Calculated properties

Task: estimate the r²SCAN+rVV10 result for Pd2OCl2 (112) [#141].
Answer: surface energy 0.7 J/m²

Q: What does PBEsol give for SrLa4Ti4O15 (0001) [#165]?
A: The surface energy is 0.8 J/m².

Q: What does r2SCAN give for PrPd6Si4 (0001) [#187]?
A: The surface energy is 1.4 J/m².

Task: estimate the r2SCAN result for Ho2Zr2O7 pyrochlore (211).
Answer: surface energy 1.6 J/m²

Task: estimate the r2SCAN result for the (211) surface of Hg2Cd [I4/mmm].
Answer: surface energy 0.4 J/m²

Q: What does PBEsol give for UTc3C (111) [#221]?
A: The surface energy is 2.8 J/m².

Q: What does PBEsol give for PrPd5Zn2 (116) [#139]?
A: The surface energy is 1.4 J/m².

Q: What does r2SCAN give for Sn4P3S (100) [#221]?
A: The surface energy is 0.4 J/m².

Q: What does r²SCAN+U give for perovskite KNiF3 (110)?
A: The surface energy is 0.8 J/m².

Q: What does r2SCAN give for HoTiTaO6 (211) [#33]?
A: The surface energy is 1.4 J/m².

Task: estimate the PBEsol result for TiAu2Cd (331) [#225].
Answer: surface energy 1.4 J/m²

Q: What does r2SCAN give for the (0001) surface of La4Ti3O12 [R-3]?
A: The surface energy is 0.9 J/m².

Task: estimate the r2SCAN result for Nb6SnSb (210) [#200].
Answer: surface energy 2.1 J/m²

Q: What does r2SCAN give for Nb6GeSb (312) [#200]?
A: The surface energy is 2.1 J/m².

Q: What does PBEsol give for the (100) surface of PrPd5Cu2 [I4/mmm]?
A: The surface energy is 1.6 J/m².